Computed values

We ran hybrid DFT (HSE06) on HfTaNb (No. 74) and found that its enthalpy of formation is 0.08 eV per atom.

When KBrF₆ (No. 148) is calculated with DFT (LDA) (remark: doubtful: it includes the strain energy of another functional's geometry), the enthalpy of formation is -1.83 eV per atom.

When KAg₂PSe₄ (No. 121) is calculated with hybrid DFT (HSE06), the enthalpy of formation is -0.49 eV per atom.

When Sr₂ScAgO₄ (No. 123) is calculated with DFT (PBEsol), the enthalpy of formation is -2.53 eV per atom.

We ran PET-MAD-S 1.6 (machine-learned potential) on InLa₂ (No. 63) (remark: doubtful: it relaxed to a cell whose proportions differ from the given one's by over 8%) and found that its enthalpy of formation is -0.46 eV per atom.

When HfRuIrAl (No. 216) is calculated with DFT (LDA), the enthalpy of formation is -0.92 eV per atom.

We ran DFT (PBEsol) on LaAl₂In₃Te₆ (No. 8) and found that its enthalpy of formation is -0.48 eV per atom.

When Sn₄Ge₃PbSi₂ (No. 160) is calculated with DFT (r2SCAN), the enthalpy of formation is 0.17 eV per atom.

When ordered K₂S₀.₅Se₀.₅ (No. 123) is calculated with DFT (PBEsol), the enthalpy of formation is -1.08 eV per atom.

We ran OFR2 on tetragonal LaVO4 (I41/amd) and found that its enthalpy of formation is -3.16 eV per atom.

We ran TM on NiAuIn (No. 216) and found that its enthalpy of formation is 0.01 eV per atom.

We ran r2SCAN+D3(BJ)-ATM on La₂C (No. 164) and found that its enthalpy of formation is -0.26 eV per atom.